[DFT (r2SCAN)] Al3Sc7 [Cmmm], (010) face: E_surf = 1.09 J m⁻²
[DFT (r2SCAN)] Y5GeS4 [I4/m], (110) surface: E_surf = 0.96 J m⁻²